Calculated properties

LiAg2Al (P4/mmm) by BLYP → lowest ω_opt(Γ) (< 0 if imaginary) 73.97 cm⁻¹
Sn2Si3Ge5 (I-4m2), +1.2% biaxial strain in the (001) plane by rSCAN → calculated minimum vertical band gap 0.269 eV